| Compound | Symmetry | Case | Theory | Remark | Substitution energy [eV] |
|---|---|---|---|---|---|
| 4H-ZnS | - | substitutional Co impurity at the Zn site (site 2 of 2), 1 in every 16 substituted | DFT (PBEsol) | - | 1.68 |
| TaPd6Al | P4/mmm | Ag substituting for Pd (next to 4 Al and 8 Pd), 1 in 24 | DFT (PBEsol) | - | 0.88 |
| BaSb3 | C2/m | substitutional Si impurity at the Sb site (3-fold site), 1 in every 24 substituted | r2SCAN meta-GGA | - | 0.69 |
| Ba2YPd3Sb4 | C222 | Pb substituting for Sb (site 2 of 3), 1 in 12 | N12 | doubtful: it includes the strain energy of another functional's geometry | 0.74 |
| Ti5In2 | C2/m | Tl substituting for In, 1 in 8 | DFT-LDA | doubtful: it includes the strain energy of another functional's geometry | 0.45 |
| ScFeCo2Sb2 | Pmn2_1 | substitutional Ru impurity at the Fe site, 1 in every 4 substituted | r2SCAN meta-GGA | - | 0.00 |
| Ni5SnGe | P4/mmm | As substituting for Ge, 1 in 4 | HSE06 hybrid DFT | - | -0.49 |
| PtPdCu6 | P4/mmm | substitutional Ni impurity at the Pd site, 1 in every 4 substituted | PET-OMat-S (machine-learned potential) | - | 0.57 |
| FeSi-type RuSi | P2_13 | substitutional Re impurity at the Ru site, 1 in every 16 substituted | DFT (PBEsol) | - | 0.90 |
| SrBi2ZrO6 | R3 | substitutional Sb impurity at the Bi site (site 2 of 2), 1 in every 8 substituted | MACE-MPA-0 (machine-learned potential) | - | -0.13 |
| CaV2O5 | Pmmn | Se substituting for V, 1 in 8 | r2SCAN meta-GGA | doubtful: it includes the strain energy of another functional's geometry | 6.92 |
| Rb2NaMnO4 | P21/m | S substituting for O (site 1 of 3), 1 in 16 | r2SCAN meta-GGA | - | 1.97 |